DFT results

Zr₈N₈Te₃Se (No. 44) / GGA-PBEsol / energy of formation -1.61 eV/atom